Simulation summary

Na₂LiTaS₄ [P4̄2m], +2% strain applied along the [100] axis / PBEsol (remark: without LO-TO splitting) / maximum zone-center phonon frequency (no LO-TO splitting) 442 cm⁻¹